We ran r²SCAN with half a core hole on an O atom (neighbours Ga at 1.80 Å (which has 4 O), Zn at 1.91 Å (2 O), In at 2.12 Å (5 O); 3.22 Å from the defect) at an O vacancy (charge 0; the missing O was bonded to 2 In, 1 Ga and 1 Zn; nearest metals Ga at 1.6 Å, Zn at 1.7 Å, In at 2.5 Å, In at 3.2 Å and Ga at 3.8 Å) in InGaZnO4 in a low-density amorphous state at 5.24 g/cm³ (1 eV broadening, energy scale calibrated to ZnO's measured peak) (remark: not checked against measurements; a learned potential made the glass) and found that its O K-edge absorption intensity at the top of peak 1 of 2 (as a cross section) is 1.01 Mb and its absolute height of the 2nd of 2 peaks in the oxygen K-edge absorption spectrum is 0.86 Mb.
We ran LAK with a full core hole on r²SCAN geometries on an O atom (neighbours Zn at 1.90 Å (which has 4 O), In at 2.05 Å (5 O), In at 2.13 Å (5 O), Zn at 2.46 Å (5 O)) in amorphous In-Zn oxide (In:Zn = 2:1) (defect-free, quenched sample 8, 1 eV broadening, energy scale calibrated to ZnO's measured peak) (remark: not checked against measurements; a learned potential made the glass) and found that its O K-edge absorption intensity at the top of peak 1 of 3 (as a cross section) is 0.76 Mb, its absolute height of the 2nd of 3 peaks in the oxygen K-edge absorption spectrum is 0.83 Mb and its maximum cross-section of the 3rd of 3 peaks in the O K-edge absorption spectrum is 0.49 Mb.